{"formula": "TlNbO4", "sg": "C2/c", "xc": "HSE06 hybrid DFT", "calculated energy gap [eV]": 3.12}
{"formula": "SmLiSe2", "sg": "R-3m", "xc": "DD-r2SCANH", "remark": "4f levels left out", "calculated energy gap [eV]": 2.64}
{"formula": "HfTiO4", "sg": "P21212", "xc": "HSE06 hybrid DFT", "calculated energy gap [eV]": 4.34, "experiment": "HfTiO4 (orthorhombic, Pbcn): optical gap = 3.42 eV (film, annealed, indirect allowed transition, XPS Hf:Ti 0.38:0.62, optical absorption)"}
{"formula": "NaGe3SbTe5", "sg": "R3m", "xc": "HSE06 hybrid DFT", "calculated energy gap [eV]": 1.11}